First-principles data

PBEsol on HSE06 geometries run on wurtzite AlN (space group P63mc), C on N's site next to Zr on Al's site, charge -1, spin 1/2, about Cs symmetry, nucleus: N with 4 Al at 1.89 to 1.91 Å, 3.52 Å from the atom with the most spin finished: quadrupolar coupling constant CQ for nitrogen-14 = -0.15 MHz, Voronoi spin population of the atom = 0.019 electrons
r2SCAN on HSE06 geometries run on BN (space group F-43m), vacancy of B next to interstitial H, charge -1, spin 1/2, about Cs symmetry, nucleus: N with 4 B at 1.56 to 1.58 Å, 2.43 Å from the atom with the most spin, mean of 2 alike finished: quadrupolar coupling constant CQ for nitrogen-14 = 0.18 MHz, Voronoi spin population of the atom = 0.044 electrons
r2SCAN on HSE06 geometries run on wurtzite gallium mononitride (space group #186), Re dopant on a Ga site (ReGa), charge +3, spin 1/2, about Cs symmetry, nucleus: N with 1 Re at 1.86 Å and 3 Ga at 2.06 to 2.14 Å, 1.86 Å from the atom with the most spin (remark: the sign means little, as η is near 1) finished: quadrupolar coupling constant CQ for nitrogen-14 = -0.47 MHz